Calculated properties

r2SCAN predicts that an In atom (bonded to 5 O and 1 H; to 5 O without the defect; 2.39 Å from the defect) at an O vacancy holding two H (charge +2; as one H on metal and a hydroxyl; the missing O was bonded to 1 In, 1 Ga and 1 Zn; nearest metals Ga at 1.8 Å, In at 2.4 Å, Zn at 2.5 Å, Zn at 3.0 Å and Ga at 3.6 Å) in amorphous InGaZnO4 (remark: such values missed their lab check, which had only other elements; a learned potential made the glass) has a C_Q(¹¹⁵In) of -323 MHz and an electric field gradient asymmetry parameter of 0.72.